Computed values

Within ωB97M-V//ωB97X-D3(BJ), the gas-phase formation of TaClF4 and SiCl3F from TaF5 and SiCl4 via ligand exchange (remark: not checked against measurements) is found to have a H(products) − H(reactants) at 298 K of -19.7 kJ mol⁻¹, a reaction Gibbs energy ΔrG at 100 °C and 1 bar of -26.8 kJ mol⁻¹, a reaction Gibbs energy ΔrG at 200 °C and 1 bar of -28.6 kJ mol⁻¹, a reaction Gibbs energy ΔrG at 300 °C and 1 bar of -30.4 kJ mol⁻¹ and a reaction Gibbs energy ΔrG at 400 °C and 1 bar of -32.2 kJ mol⁻¹.

the gas-phase abstraction Ru(PhEt)(chd) + OH → Ru(cyclo[C(CHCH3)CHCHCHCHCH])(chd) + H2O (PhEt: ethylbenzene, chd: 1,3-cyclohexadiene) was studied in ωB97M-V//ωB97X-D3(BJ) (remark: this method missed its lab check on transition metals' reaction enthalpies), where its H(products) − H(reactants) at 298 K equals -111.3 kJ mol⁻¹, its reaction Gibbs energy ΔrG at 100 °C and 1 bar equals -116.2 kJ mol⁻¹, its reaction Gibbs energy ΔrG at 200 °C and 1 bar equals -117.8 kJ mol⁻¹, its reaction Gibbs energy ΔrG at 300 °C and 1 bar equals -119.5 kJ mol⁻¹ and its reaction Gibbs energy ΔrG at 400 °C and 1 bar equals -121.2 kJ mol⁻¹.

the gas-phase reaction Ti(CH3CH(CH3)O)4 → Ti(CH3CH(CH3)O)3(CH3CHO) + CH3 was studied in r²SCAN-D4//PBE0-D3(BJ) (remark: not checked against measurements), where its 298 K enthalpy of reaction equals 309.1 kJ mol⁻¹.

Within r²SCAN-D4//PBE0-D3(BJ), the gas-phase reaction Si(CH3)3(N(C(CH3)(NCH3))(CH3)) → CH3NC(CH3)NCH2 + SiH(CH3)3 (remark: not checked against measurements) is found to have a 298 K enthalpy of reaction of 180.0 kJ mol⁻¹.

the gas-phase reaction GeMe3(OtBu) → GeMe3(OH) + Me2C=CH2 was studied in PBE0-D3(BJ) (remark: not checked against measurements), where its molar enthalpy of reaction, Δ_rH_m, at 298 K equals 60.2 kJ mol⁻¹ and its entropy change of the reaction at 298 K and 1 bar equals 191 J/(mol K).

the gas-phase reaction Rh(EtCp)(cod) → Rh(cod) + EtCp (cod: 1,5-cyclooctadiene) was studied in optB88-vdW//PBE0-D3(BJ) (remark: not checked against measurements), where its 298 K enthalpy of reaction equals 368.2 kJ mol⁻¹.

the gas-phase abstraction Ru(PhEt)(chd) + OH → Ru(cyclo[C(CH2CH2)CHCHCHCHCH])(chd) + H2O (PhEt: ethylbenzene, chd: 1,3-cyclohexadiene) was studied in PW6B95-D3(BJ)//ωB97X-D3(BJ) (remark: the same calculation in ωB97M-V missed its lab check on transition metals' reaction enthalpies), where its H(products) − H(reactants) at 298 K equals -67.8 kJ mol⁻¹.

Within ωB97M-V//ωB97X-D3(BJ), the gas-phase reaction MoO2Br2 + Si(OH)2(OSiH3)2 → MoO(OSi(OH)(OSiH3)2)(OH)Br2 (second reactant: a molecular model of a geminal silanol; surface modeled: silica) (remark: not checked against measurements) is found to have a H(products) − H(reactants) at 298 K of -28.5 kJ mol⁻¹, a reaction Gibbs energy ΔrG at 100 °C and 1 bar of 50.4 kJ mol⁻¹, a reaction Gibbs energy ΔrG at 200 °C and 1 bar of 71.9 kJ mol⁻¹, a reaction Gibbs energy ΔrG at 300 °C and 1 bar of 93.3 kJ mol⁻¹ and a reaction Gibbs energy ΔrG at 400 °C and 1 bar of 114.6 kJ mol⁻¹.

Within ωB97M-V//PBE0-D3(BJ), the gas-phase reaction SiH3OC(CF3)(CHC(CF3)(O)) → Hhfac + SiH2 (Hhfac: hexafluoroacetylacetone (enol)) (remark: not checked against measurements) is found to have a 298 K enthalpy of reaction of 274.4 kJ mol⁻¹.

Within CCSD(T)//ωB97X-D3(BJ), the gas-phase ligand exchange BBr3 + BH3 → BHBr2 + BH2Br (remark: not checked against measurements) is found to have a H(products) − H(reactants) at 298 K of -27.3 kJ mol⁻¹.

Within r²SCAN-D4//PBE0-D3(BJ), the gas-phase reaction Al(CH3CH(CH2)CH3)2(dmap) → Al(CH3CH(CH2)CH3)2 + dmap (dmap: 1-dimethylamino-2-propoxide) (remark: not checked against measurements) is found to have a 298 K enthalpy of reaction of 528.4 kJ mol⁻¹.

the gas-phase reaction SiH(CH3)3 → Si(CH3)2 + CH4 was studied in RPBE//PBE0-D3(BJ) (remark: not checked against measurements), where its 298 K enthalpy of reaction equals 192.8 kJ mol⁻¹.

the gas-phase reaction Al(N(CH3)2)2(MeCp) → Al(N(CH3)2)(CH3N)(MeCp) + CH3 was studied in RPBE//PBE0-D3(BJ) (remark: not checked against measurements), where its 298 K enthalpy of reaction equals 290.2 kJ mol⁻¹.

the gas-phase reaction AlH(CH3)Cl → Al(CH2)Cl + H2 was studied in ωB97M(2)//PBE0-D3(BJ) (remark: not checked against measurements), where its 298 K enthalpy of reaction equals 303.6 kJ mol⁻¹.

the gas-phase reaction CH3NHCH2CH2N(CH3)CH3 → CH3NHCH2CH2NCH3 + CH3 was studied in r²SCAN+rVV10//PBE0-D3(BJ) (remark: not checked against measurements), where its 298 K enthalpy of reaction equals 277.8 kJ mol⁻¹.

the gas-phase reaction MoCp2 + Si(NH2)4 → MoH(NHSi(NH2)3)Cp2 (second reactant: a molecular model of an amino group; surface modeled: silicon nitride) was studied in PBE0-D3(BJ)//ωB97X-D3(BJ) (remark: not checked against measurements), where its H(products) − H(reactants) at 298 K equals -54.1 kJ mol⁻¹.